Task: estimate the r²SCAN+rVV10 result for Cs2Na2Bi [R-3m, #166].
Answer: theoretical density 3.02 g/cm³, E_compound − E_competing phases 55 meV atom⁻¹, E_coh 1.64 eV atom⁻¹ and electronic DOS g(EF) 0.32 per eV per atom